Calculations on orthorhombic Nd2Cu2O5 (space group Pbam, orthorhombic) with r2SCAN (remark: 4f moments left out) yield a magnetic moment of 0.00 μB per atom.
Calculations on orthorhombic Sr2Pb2CuFeO6 (space group Pnc2, orthorhombic) with r2SCAN+U yield a magnetic moment of 0.00 μB per atom.
With r2SCAN+rVV10, we obtain for cubic Rb2GeF6 (space group Fm-3m, cubic) a magnetic moment of 0.00 μB per atom.
With r2SCAN, we obtain for trigonal TmTiSbO6 (space group P312, trigonal) (remark: 4f moments left out) a magnetic moment of 0.00 μB per atom.
With r2SCAN+U, we obtain for KCoSnO4 (space group P21/m) a magnetic moment of 0.00 μB per atom.
Calculations on pyrochlore Sm2Mo2O7 with r2SCAN (remark: 4f moments left out) yield a magnetic moment of 0.36 μB per atom.
Calculations on tetragonal Tb2O2ICl (space group P4mm, tetragonal) with optB86b-vdW (remark: 4f moments left out) yield a magnetic moment of 0.00 μB per atom.
Calculations on monoclinic Ba3Mn2O5 (space group C2/m, monoclinic) with r2SCAN+U yield a magnetic moment of 0.00 μB per atom.
Calculations on triclinic (CHNCl2)(Cl2) (space group P-1, triclinic) with r2SCAN+D4 yield a magnetic moment of 0.00 μB per atom.
With PBE, we obtain for tetragonal BeP2N4 (space group I-42d, tetragonal) a magnetic moment of 0.00 μB per atom.
With r2SCAN, we obtain for monoclinic BaLu2O4 (space group P2/c, monoclinic) a magnetic moment of 0.00 μB per atom.
Calculations on orthorhombic NaTaO3 (space group Cmcm, orthorhombic) with r2SCAN+rVV10 yield a magnetic moment of 0.00 μB per atom.